Calculated properties

formula  space group  case  functional  mean electron effective mass [electron masses]
Ba₂TiSnO₆ (barium titanium tin oxide)  Pmm2  under an applied pressure of 3 GPa  PBE  0.36